## InGaZnO4 in a low-density amorphous state at 5.24 g/cm³, O atom (bonded to 1 In, 1 Ga and 2 Zn at 1.85 to 2.19 Å), pristine structure from quench run 5
LAK on r²SCAN geometries results
remark: such values missed their lab check; a learned potential made the glass
¹⁷O C_Q: -2.16 MHz